Simulation summary

CdCl₄Mg [C2/m] by MACE-MPA-0+D3(BJ) (machine-learned potential) → volume 23.2 A^3/atom
C₃Hf₂Zr [P-3m1] by PBE → volume 12.7 A^3/atom